* Ac$_2$SbP in P6$_3$/mmc, #194: HSE06 theoretical smallest direct gap 0.55 eV, theoretical fundamental gap including spin–orbit effects 0.00 eV